* trigonal GaSbBP3 in P3m1, no. 156: PBE+D3 density of electronic states g(E) within roughly 0.2 eV on either side of the Fermi level 0.289 states/eV per atom
* orthorhombic GaAlNP in Pmm2, no. 25: PET-MAD-S 1.6 (machine-learned potential) Debye temperature from elastic constants 571.4 K
* hexagonal ordered Zr0.5Hf0.5N in P-6m2, no. 187: GGA-PBE elastic stiffness constant C33 529.1 GPa, elastic stiffness constant C44 111.4 GPa, Poisson's ratio from the Hill-averaged bulk and shear moduli 0.252, longitudinal wave velocity of the polycrystalline aggregate 6.626 km/s, transverse wave speed cT in a polycrystalline solid 3.817 km/s, Debye temperature from elastic constants 552.0 K
* cubic BN in F-43m, no. 216, uniaxial [001] strain of +3.6%, laterally clamped: r²SCAN E(ε) − E(0) 18.70 meV/atom, uniaxial stress (tension positive) 28.43 GPa
* hexagonal SiC in P-6m2, no. 187, (0001) biaxial strain, ε = -1.5%: rev-vdW-DF2 isotropic shear modulus μ (Hill approximation) 58.07 GPa, isotropic Young's modulus in the Voigt–Reuss–Hill (VRH) scheme 147.6 GPa, elastic stiffness constant C11 570.4 GPa, elastic stiffness constant C12 220.6 GPa, elastic stiffness constant C13 8.66 GPa; vs experiment: SiC (α (mainly 6H), P63mc): shear modulus = 183 GPa (ceramic, pressureless sintered with B, residual graphite, density 3.163 g/cm3, ultrasonic wave speeds); unstrained SiC (phase not stated): Young's modulus = 400 GPa (fiber)
* cubic TaWNb2 in Fm-3m, no. 225: r²SCAN lowest optical phonon frequency at Γ (imaginary shown as negative) 142.3 cm-1, e-ph coupling constant 0.707, electron mean free path λ (300 K) 5.300 nm
* zinc-blende AlP, (001) biaxial strain, ε = +2%: MACE-MPA-0 (machine-learned potential) volume 21.0 Å³ per atom
* hexagonal Au2PdSn in P-6m2, no. 187: GGA-PBEsol density of electronic states g(E) within roughly 0.2 eV on either side of the Fermi level 0.473 states/eV per atom, direction-averaged Drude plasma frequency 6.367 eV, basal-plane Drude plasma energy ħω_p 6.491 eV, Drude ħω_p (c-axis component) 6.110 eV, mean ρ0 × λ over crystal directions 10.42 10⁻¹⁶ Ω m², basal-plane ρλ 10.44 10⁻¹⁶ Ω m²
* TiMoCo6 in P-6m2: BLYP density of electronic states g(E) within roughly 0.2 eV on either side of the Fermi level 0.923 states/eV per atom
* cubic BAs in F-43m, no. 216, (001) biaxial strain, ε = -1.2%: GGA-PBEsol Poisson's ratio from the Hill-averaged bulk and shear moduli 0.164, longitudinal wave velocity of the polycrystalline aggregate 7.844 km/s, transverse wave speed cT in a polycrystalline solid 4.972 km/s, Debye temperature from elastic constants 685.3 K; vs experiment: unstrained BAs (cubic, F-43m): Poisson's ratio = 0.22; unstrained BAs (zincblende, F-43m): Debye temperature = 800 K
* trigonal Lu2InN3 in P-3m1, no. 164: GGA-PBEsol lowest optical phonon frequency at Γ (imaginary shown as negative) 84.42 cm-1, average high-frequency dielectric constant 9.426, directionally averaged lattice thermal conductivity κL at 300 K 14.30 W m⁻¹ K⁻¹, lattice thermal conductivity perpendicular to the c axis at 300 K 15.81 W m⁻¹ K⁻¹, phonon thermal conductivity along the c-axis at 300 K 11.29 W m⁻¹ K⁻¹, directionally averaged lattice thermal conductivity at 300 K without isotope scattering 14.32 W m⁻¹ K⁻¹
* Bi2O2Se in I4/mmm: GGA-PBEsol (remark: without LO-TO splitting) highest phonon wavenumber at q = 0 (without LO–TO splitting) 434 cm-1